DFT results

a 4-atom Au cluster on α-cristobalite SiO2(101) with 4.9 F per nm², unreacted with the surface
functional: HSE06+D3(BJ)//r2SCAN+rVV10
remark: the same calculation in r2SCAN+rVV10 missed its lab check; the flat form isn't level
energy of the heaped or upright form less the flat-lying form: -0.02 eV

a 3-atom Rh cluster on bare TiN(100), unreacted with the surface
functional: RPBE
remark: the same calculation in r2SCAN+rVV10 missed its lab check
energy of the heaped or upright form less the flat-lying form: 0.40 eV

α-Al2O3(0001)-supported Ru_6 cluster (bare support), unreacted with the surface
functional: HSE06+D3(BJ)//r2SCAN+rVV10
remark: the same calculation in r2SCAN+rVV10 missed its lab check; the program warned about an electronic state; the flat form isn't level
energy of the heaped or upright form less the flat-lying form: 0.79 eV